{"compound": "Cd8S4SeTe3", "space_group": "P1", "method": "DFT (LDA)", "theoretical gap between filled and empty levels [eV]": 0.032}